Relaxed structures from a DFT study of Ni on Si's site at the Si core of the 90° Shockley partial in SiC (F-43m)

They can include metastable forms and reference structures, such as a clean host or a free molecule. Learned potentials proposed many of the starting structures, and made any amorphous part.

The defect in the dipole's cell (C288NiSi287, charge +2), relaxed in r2SCAN:
576
Lattice="15.0888 -15.1411 0.0158 16.9147 15.1411 -0.0209 0 0 12.3218" pbc="T T T"
C 8.443 -7.884 0.016
C 13.824 -7.882 0.006
Si 15.608 -7.255 0.005
C 15.643 -5.364 0.005
C 20.929 -5.383 0.006
Si 22.702 -4.784 0.023
Si 6.612 -4.698 0.011
Si 17.432 -4.735 0.003
C 22.754 -2.901 0.023
C 27.85 -2.916 0.004
C 6.555 -2.787 0.006
Si 8.362 -2.146 0.027
C 16.263 2.21 -0.004
C 27.273 2.157 0.001
C 5.89 2.26 -0.005
C 11.023 2.318 0
Si 12.81 2.893 0.002
C 18.149 4.733 -0.001
C 23.549 4.68 0.027
C 12.851 4.754 0.005
Si 25.352 5.325 0.003
Si 9.348 5.391 -0.003
Si 14.625 5.375 0.002
Si 19.95 5.353 0.003
C 9.343 7.241 0.004
C 14.633 7.252 0.005
C 19.969 7.254 0
Si 11.107 7.856 0.021
Si 16.402 7.887 -0.002
Si 21.759 7.884 0.005
C 11.084 9.716 0.047
C 16.368 9.775 -0.007
C 21.741 9.796 -0.005
Si 12.831 10.357 0.004
Si 18.133 10.408 -0.011
Si 23.544 2.753 0.063
Si 24.525 -2.323 0.169
C 7.95 -0.267 0.163
C 25.059 -0.499 0.603
C 26.595 -0.492 1.312
C 13.062 -12.935 1.539
Si 14.821 -12.295 1.541
C 14.744 -10.406 1.544
C 20.035 -10.361 1.532
Si 16.509 -9.77 1.543
C 11.13 -7.886 1.548
C 16.494 -7.885 1.544
C 21.779 -7.878 1.542
Si 12.929 -7.255 1.548
Si 18.263 -7.251 1.543
C 18.292 -5.371 1.543
C 7.551 -5.304 1.549
C 12.962 -5.35 1.548
Si 20.068 -4.753 1.545
Si 9.368 -4.686 1.531
Si 14.77 -4.731 1.545
C 20.147 -2.87 1.539
C 3.838 -2.813 1.549
C 9.415 -2.761 1.504
C 14.869 -2.837 1.544
Si 11.298 -2.171 1.52
Si 16.69 -2.208 1.537
C 22.168 -0.383 1.487
C 5.322 -0.253 1.544
C 11.572 -0.274 1.504
C 16.916 -0.32 1.521
Si 13.435 0.348 1.522
Si 18.752 0.31 1.495
Si 30.185 0.313 1.499
Si 3.481 0.35 1.534
C 3.268 2.232 1.524
C 13.622 2.223 1.538
C 18.952 2.197 1.525
Si 26.271 2.724 1.548
Si 20.792 2.801 1.531
Si 4.98 2.92 1.517
Si 15.417 2.852 1.537
C 15.487 4.735 1.541
C 20.844 4.707 1.54
C 26.245 4.664 1.537
C 10.213 4.776 1.547
Si 6.696 5.413 1.52
Si 17.273 5.367 1.539
C 22.667 7.249 1.547
C 17.29 7.259 1.539
Si 13.749 7.873 1.547
Si 19.073 7.888 1.538
C 13.717 9.749 1.546
C 19.047 9.787 1.532
Si 15.467 10.395 1.533
Si 20.826 10.426 1.533
C 15.38 12.282 1.518
Si 17.119 12.929 1.514
C 16.913 14.823 1.496
Si 11.132 -9.806 1.55
Si 23.549 -7.286 1.553
Si 7.544 -7.243 1.559
C 23.545 -5.443 1.56
Si 25.295 -4.834 1.625
Si 21.924 -2.272 1.552
Si 26.969 -2.328 1.551
Si 5.616 -2.145 1.556
C 8.424 2.339 1.563
Si 10.195 2.929 1.561
Si 22.653 5.322 1.565
Si 11.986 5.379 1.55
C 11.987 7.239 1.558
C 25.266 -2.993 1.714
Si 8.342 0.53 1.716
C 24.384 2.106 1.654
Si 23.919 0.231 1.866
C 29.292 -0.335 3.001
Si 21.335 0.267 3.016
Si 27.407 0.265 2.957
Si 14.471 12.918 3.05
C 15.721 -12.926 3.081
Si 17.464 -12.281 3.083
C 12.054 -10.421 3.087
C 17.399 -10.401 3.084
Si 13.836 -9.782 3.085
Si 19.148 -9.752 3.083
C 8.443 -7.889 3.096
C 13.824 -7.885 3.086
C 19.134 -7.886 3.085
Si 15.609 -7.256 3.085
Si 20.895 -7.266 3.085
Si 10.237 -7.242 3.09
C 15.643 -5.365 3.084
C 20.904 -5.413 3.086
C 10.257 -5.313 3.087
Si 22.671 -4.841 3.092
Si 6.654 -4.654 3.092
Si 12.077 -4.706 3.088
Si 17.431 -4.737 3.083
C 22.676 -3.018 3.088
C 27.854 -2.901 3.098
C 12.149 -2.795 3.088
C 17.528 -2.849 3.079
C 6.656 -2.668 3.088
Si 2.872 -2.2 3.077
Si 14.008 -2.195 3.083
Si 19.322 -2.226 3.076
Si 8.604 -2.148 3.08
C 2.636 -0.305 3.06
C 9.154 -0.315 3.095
C 14.228 -0.307 3.08
C 19.535 -0.337 3.054
Si 0.829 0.325 3.055
Si 16.074 0.326 3.068
Si 10.877 0.362 3.115
Si 6.01 0.532 3.125
C 11.016 2.238 3.083
C 16.27 2.21 3.072
C 21.654 2.154 3.094
C 27.249 2.163 3.06
C 5.819 2.373 3.073
Si 18.08 2.839 3.069
Si 29.037 2.819 3.055
Si 12.793 2.864 3.087
Si 7.556 3.012 3.078
C 12.845 4.737 3.087
C 18.154 4.733 3.076
C 23.545 4.678 3.126
C 7.574 4.837 3.07
Si 25.352 5.321 3.085
Si 9.345 5.413 3.083
Si 14.62 5.367 3.083
Si 19.955 5.354 3.08
C 14.63 7.246 3.084
C 9.342 7.258 3.084
C 19.977 7.262 3.077
Si 11.111 7.854 3.103
Si 16.398 7.883 3.079
Si 21.772 7.897 3.083
C 11.095 9.703 3.128
C 16.364 9.771 3.073
C 21.766 9.827 3.073
Si 12.831 10.361 3.092
Si 18.128 10.405 3.069
C 18.035 12.296 3.057
Si 23.532 2.753 3.183
Si 24.358 -2.346 3.266
C 23.843 -0.513 3.73
C 22.301 -0.502 4.402
Si 8.157 0.529 4.366
C 26.74 -0.379 4.543
C 13.045 -12.938 4.618
Si 14.812 -12.299 4.621
C 14.739 -10.409 4.627
C 20.03 -10.356 4.636
Si 11.151 -9.784 4.631
Si 16.505 -9.772 4.626
C 11.14 -7.873 4.63
C 16.491 -7.888 4.627
C 21.777 -7.864 4.63
Si 18.26 -7.255 4.627
Si 23.549 -7.272 4.641
Si 7.543 -7.244 4.636
Si 12.934 -7.248 4.626
C 18.288 -5.378 4.626
C 23.547 -5.423 4.645
C 7.55 -5.309 4.633
C 12.966 -5.346 4.625
Si 20.062 -4.767 4.626
Si 9.365 -4.682 4.643
Si 14.772 -4.729 4.624
C 20.134 -2.894 4.62
C 3.818 -2.828 4.614
C 14.87 -2.836 4.62
Si 21.906 -2.329 4.61
Si 26.964 -2.27 4.628
Si 5.585 -2.156 4.611
Si 16.688 -2.206 4.618
C 5.207 -0.274 4.617
C 16.904 -0.318 4.611
Si 3.432 0.344 4.608
Si 18.726 0.314 4.597
Si 30.159 0.31 4.562
C 3.256 2.231 4.613
C 13.635 2.222 4.623
C 18.938 2.203 4.613
C 8.43 2.337 4.582
Si 15.423 2.849 4.617
Si 20.771 2.816 4.618
Si 26.342 2.804 4.634
Si 4.968 2.924 4.621
Si 10.2 2.921 4.615
C 15.492 4.735 4.62
C 20.836 4.717 4.625
C 26.281 4.709 4.62
C 10.214 4.776 4.615
Si 22.646 5.333 4.647
Si 6.69 5.429 4.614
Si 11.988 5.38 4.63
Si 17.275 5.365 4.618
C 11.989 7.24 4.639
C 17.291 7.256 4.618
C 22.664 7.253 4.628
Si 13.751 7.872 4.627
Si 19.071 7.883 4.617
C 13.72 9.744 4.626
C 19.041 9.78 4.609
Si 15.466 10.397 4.612
Si 20.818 10.416 4.609
C 15.376 12.287 4.597
Si 17.115 12.93 4.593
C 16.9 14.824 4.57
Si 25.304 -4.821 4.683
C 25.281 -2.971 4.738
C 9.405 -2.754 4.66
Si 11.298 -2.156 4.659
C 11.597 -0.27 4.694
Si 13.432 0.342 4.651
C 24.559 2.14 4.738
Si 24.991 0.258 4.95
C 7.78 -0.288 5.981
Si 21.508 0.258 6.044
Si 8.312 -2.147 6.117
C 19.621 -0.339 6.097
C 29.372 -0.338 6.12
Si 0.818 0.323 6.147
Si 27.572 0.263 6.077
Si 6.03 0.369 6.139
C 21.686 2.156 6.135
C 5.876 2.257 6.136
Si 7.581 2.965 6.123
C 7.577 4.807 6.138
Si 18.13 10.406 6.149
C 18.038 12.298 6.137
Si 14.477 12.909 6.139
C 15.718 -12.927 6.165
Si 17.46 -12.281 6.166
C 12.057 -10.415 6.171
C 17.4 -10.398 6.169
Si 13.838 -9.778 6.169
Si 19.15 -9.742 6.171
C 8.443 -7.886 6.177
C 13.824 -7.882 6.168
C 19.141 -7.873 6.171
Si 15.608 -7.254 6.167
Si 20.908 -7.25 6.174
Si 10.239 -7.244 6.173
C 15.643 -5.363 6.165
C 20.929 -5.38 6.173
C 10.268 -5.324 6.172
Si 22.702 -4.783 6.185
Si 6.599 -4.711 6.168
Si 12.087 -4.715 6.17
Si 17.432 -4.734 6.164
C 22.754 -2.9 6.184
C 27.851 -2.914 6.165
C 6.524 -2.813 6.157
C 12.182 -2.818 6.173
C 17.532 -2.845 6.158
Si 2.878 -2.205 6.159
Si 14.025 -2.198 6.167
Si 19.333 -2.222 6.151
C 2.64 -0.311 6.161
C 14.27 -0.313 6.172
Si 16.079 0.324 6.155
C 16.27 2.211 6.159
C 27.273 2.157 6.163
C 11.071 2.351 6.157
Si 18.076 2.841 6.154
Si 23.544 2.752 6.223
Si 29.048 2.829 6.152
Si 12.827 2.905 6.161
C 18.151 4.732 6.16
C 23.548 4.679 6.187
C 12.867 4.768 6.167
Si 25.352 5.325 6.164
Si 9.345 5.405 6.153
Si 14.632 5.382 6.163
Si 19.949 5.35 6.163
C 19.966 7.25 6.16
C 9.342 7.251 6.16
C 14.638 7.257 6.165
Si 11.108 7.861 6.181
Si 16.403 7.888 6.159
Si 21.755 7.878 6.165
C 11.085 9.72 6.207
C 16.367 9.776 6.153
C 21.732 9.784 6.153
Si 12.832 10.359 6.164
Si 24.525 -2.322 6.329
Si 10.893 0.508 6.279
C 25.059 -0.499 6.764
Si 8.771 0.538 7.306
C 26.595 -0.493 7.473
C 22.167 -0.383 7.647
C 8.462 2.346 7.619
C 13.061 -12.935 7.704
Si 14.82 -12.295 7.707
C 14.743 -10.406 7.708
C 20.043 -10.383 7.704
Si 11.132 -9.806 7.714
Si 16.507 -9.77 7.708
C 11.13 -7.885 7.713
C 16.493 -7.885 7.707
C 21.781 -7.89 7.712
Si 12.93 -7.256 7.71
Si 18.263 -7.25 7.709
Si 23.549 -7.288 7.715
Si 7.545 -7.241 7.718
C 12.965 -5.354 7.71
C 18.292 -5.37 7.706
C 23.544 -5.444 7.721
C 7.548 -5.304 7.706
Si 20.067 -4.753 7.71
Si 9.357 -4.655 7.689
Si 14.772 -4.732 7.707
C 20.147 -2.869 7.701
C 3.823 -2.826 7.705
C 14.875 -2.839 7.707
C 9.383 -2.692 7.651
Si 21.923 -2.272 7.713
Si 26.969 -2.328 7.713
Si 5.6 -2.185 7.708
Si 16.694 -2.206 7.698
Si 11.314 -2.146 7.697
C 5.325 -0.29 7.715
C 16.929 -0.32 7.682
Si 3.461 0.346 7.699
Si 13.463 0.336 7.722
Si 18.757 0.31 7.656
Si 30.184 0.312 7.666
C 3.277 2.226 7.689
C 13.637 2.222 7.703
C 18.955 2.198 7.688
Si 26.271 2.724 7.71
Si 20.793 2.802 7.692
Si 5 2.895 7.668
Si 15.422 2.851 7.7
Si 10.207 2.974 7.678
C 15.492 4.737 7.702
C 20.844 4.707 7.702
C 26.245 4.665 7.699
C 10.223 4.812 7.699
Si 22.653 5.322 7.726
Si 6.706 5.395 7.689
Si 11.995 5.394 7.704
Si 17.274 5.367 7.7
C 22.667 7.248 7.708
C 11.992 7.251 7.717
C 17.29 7.258 7.7
Si 13.752 7.879 7.707
Si 19.07 7.885 7.698
C 13.719 9.754 7.708
C 19.041 9.782 7.692
Si 15.468 10.397 7.694
Si 20.818 10.415 7.691
C 15.38 12.283 7.681
Si 17.118 12.929 7.678
C 16.911 14.822 7.67
Si 25.294 -4.834 7.786
C 11.681 -0.283 7.759
C 24.384 2.106 7.815
C 25.266 -2.993 7.875
Si 23.918 0.231 8.027
C 8.831 -0.179 9.045
Si 27.406 0.264 9.119
C 15.731 -12.927 9.245
Si 17.474 -12.282 9.246
C 12.053 -10.422 9.249
C 17.403 -10.404 9.247
Si 13.835 -9.783 9.247
Si 19.155 -9.763 9.246
C 13.824 -7.887 9.248
C 19.137 -7.894 9.247
Si 15.608 -7.257 9.247
Si 20.899 -7.276 9.25
Si 10.234 -7.232 9.25
C 15.644 -5.366 9.246
C 20.905 -5.42 9.249
C 10.251 -5.291 9.244
Si 6.646 -4.664 9.247
Si 12.08 -4.709 9.247
Si 17.431 -4.736 9.245
C 22.676 -3.02 9.25
C 12.158 -2.81 9.249
C 17.531 -2.848 9.241
C 6.63 -2.706 9.239
Si 2.88 -2.207 9.242
Si 14.021 -2.197 9.246
Si 19.324 -2.224 9.238
Si 8.512 -2.074 9.217
C 2.661 -0.311 9.239
C 19.539 -0.336 9.216
C 29.289 -0.336 9.165
Si 0.837 0.324 9.226
Si 16.101 0.324 9.237
Si 21.337 0.267 9.178
Si 10.769 0.407 9.242
Si 5.991 0.471 9.234
C 16.275 2.211 9.238
C 27.248 2.163 9.222
C 5.883 2.284 9.219
C 11.006 2.27 9.22
Si 18.083 2.84 9.233
Si 29.036 2.818 9.218
Si 7.633 2.891 9.201
Si 12.788 2.869 9.232
C 12.846 4.743 9.244
C 18.155 4.733 9.238
C 7.594 4.763 9.226
Si 25.352 5.323 9.246
Si 9.346 5.403 9.238
Si 14.621 5.369 9.241
Si 19.955 5.353 9.241
C 14.631 7.248 9.245
C 9.339 7.252 9.246
C 19.975 7.26 9.238
Si 16.399 7.884 9.239
Si 21.769 7.894 9.243
C 16.365 9.772 9.235
C 21.76 9.818 9.232
Si 18.129 10.404 9.231
C 18.039 12.297 9.22
Si 14.471 12.917 9.212
C 8.442 -7.885 9.257
Si 22.671 -4.845 9.255
C 27.854 -2.902 9.26
C 14.286 -0.311 9.253
C 21.655 2.155 9.255
Si 23.533 2.754 9.344
C 23.545 4.679 9.288
Si 11.11 7.852 9.263
C 11.093 9.701 9.29
Si 12.831 10.361 9.253
Si 24.357 -2.347 9.427
C 23.842 -0.514 9.891
C 22.301 -0.503 10.564
C 26.737 -0.381 10.704
Si 30.159 0.31 10.724
C 16.903 14.823 10.732
C 13.047 -12.938 10.778
Si 14.814 -12.299 10.782
C 14.739 -10.41 10.787
C 20.049 -10.382 10.786
Si 11.15 -9.783 10.789
Si 16.506 -9.773 10.786
C 11.139 -7.871 10.786
C 16.49 -7.888 10.787
C 21.785 -7.892 10.789
Si 18.26 -7.255 10.784
Si 23.551 -7.282 10.803
Si 7.544 -7.24 10.798
Si 12.935 -7.25 10.786
C 12.968 -5.351 10.784
C 18.287 -5.378 10.785
C 23.546 -5.43 10.808
C 7.549 -5.301 10.793
Si 20.061 -4.767 10.785
Si 25.303 -4.824 10.845
Si 9.355 -4.657 10.794
Si 14.773 -4.732 10.785
C 20.134 -2.894 10.781
C 3.836 -2.822 10.78
C 14.876 -2.84 10.783
C 9.384 -2.69 10.801
Si 21.906 -2.329 10.771
Si 26.963 -2.272 10.79
Si 5.616 -2.18 10.774
Si 11.296 -2.168 10.794
Si 16.694 -2.206 10.781
C 5.361 -0.285 10.77
C 11.583 -0.284 10.774
C 16.921 -0.319 10.779
Si 3.483 0.348 10.771
Si 13.45 0.345 10.776
Si 18.734 0.314 10.762
C 3.29 2.227 10.768
C 13.618 2.223 10.779
C 18.941 2.203 10.777
C 8.461 2.304 10.764
Si 20.773 2.817 10.78
Si 26.341 2.805 10.795
Si 5.012 2.897 10.782
Si 10.193 2.928 10.76
Si 15.418 2.851 10.776
C 15.488 4.735 10.781
C 20.837 4.718 10.786
C 26.281 4.71 10.781
C 10.217 4.782 10.777
Si 22.647 5.335 10.808
Si 6.713 5.389 10.766
Si 11.988 5.38 10.785
Si 17.274 5.366 10.779
C 11.989 7.239 10.8
C 17.291 7.257 10.779
C 22.665 7.257 10.79
Si 13.751 7.871 10.786
Si 19.073 7.885 10.778
C 13.72 9.743 10.787
C 19.045 9.784 10.771
Si 15.467 10.397 10.774
Si 20.824 10.418 10.771
C 15.378 12.287 10.758
Si 17.118 12.93 10.756
C 25.28 -2.974 10.899
Ni 8.736 0.393 10.881
C 24.559 2.141 10.899
Si 24.99 0.258 11.111
Si 21.509 0.258 12.207
Si 27.571 0.263 12.237
C 15.726 -12.927 12.319
Si 17.47 -12.282 12.322
C 12.057 -10.414 12.33
C 17.404 -10.399 12.323
Si 13.838 -9.778 12.329
Si 19.154 -9.745 12.319
C 19.142 -7.875 12.322
Si 20.91 -7.254 12.325
Si 10.239 -7.244 12.327
C 10.265 -5.321 12.319
Si 12.086 -4.719 12.324
C 12.177 -2.819 12.32
C 17.533 -2.846 12.321
Si 2.892 -2.202 12.322
Si 14.022 -2.202 12.32
Si 19.334 -2.222 12.313
C 2.671 -0.309 12.307
C 14.254 -0.313 12.316
C 19.624 -0.34 12.262
C 29.369 -0.339 12.279
Si 0.832 0.325 12.298
Si 16.077 0.324 12.311
Si 6.133 0.396 12.313
Si 10.893 0.501 12.281
C 21.686 2.156 12.297
Si 18.075 2.842 12.314
Si 29.048 2.829 12.31
Si 7.602 2.92 12.302
C 7.59 4.778 12.31
C 18.047 12.302 12.299
Si 14.476 12.908 12.299
